DFT results

crystal & symmetry & system & theory & remark & result \\
\hline
BaNi$_{2}$As$_{2}$ & P$\bar{3}$m1, No. 164 & - & DFT-PBEsol & - & bulk modulus B$_{0}$ 81 GPa \\
Zn4SSe3 & P-43m & at 2 GPa & DFT-PBEsol & without LO-TO splitting & highest phonon wavenumber at q = 0 (without LO–TO splitting) 301 1/cm \\